With r2SCAN+U, we obtain for LaNiO2 [P4/mmm] a ρ_calc of 7.19 g/cc, an energy relative to competing phases of 230 meV/atom and a density of states at the Fermi level of 0.11 per eV per atom.
With r2SCAN, we obtain for NaPtGa2Al4 [No. 123] a ρ_calc of 5.18 g/cc, an E_coh of 3.82 eV atom⁻¹ and a density of states at the Fermi level of 0.284 per eV per atom.
With r2SCAN, we obtain for CrNiSb2 [No. 164] a ΔHf of -0.16 eV atom⁻¹.
Calculations on Li4Ag2Te3 [No. 164] with r2SCAN+D4 with the gap of HSE06, with independent particles yield a k (film, λ = 248 nm) of 1.61 and a film RI at 248 nm of 3.38.
Calculations on NaHf(CN2)N [No. 67] with r2SCAN yield an electron density-of-states effective mass of 0.62 m_0, a hole density-of-states effective mass of 2.07 m_0, a smallest vertical gap to the next band up among states near the conduction band edge of 1.48 eV, an effective electron mass mn* in the direction of lowest mass of 0.40 m_0, a heaviest principal electron mass of 0.91 m_0 and a splitting between the spin-up and spin-down conduction band minima of 0.00 eV.
With phonons at Γ and the response to a field (r2SCAN+rVV10), we obtain for KSnSb [No. 166] (temperature: 300, bands: hse06, carriers: electrons, doping: 19) a low-frequency dielectric constant used as input to AMSET of 11.9 and an effective polar-mode energy Epo of 17 meV.
With r2SCAN+rVV10, we obtain for BPH2 [No. 156] an average volume per atom of 10.8 Å3/atom.
Calculations on Bi2TiO5 [No. 62] (carriers: electrons) with HSE06 with spin-orbit coupling where it matters, at 300 K yield a m*_DOS,e (HSE06) of 0.79 m_0.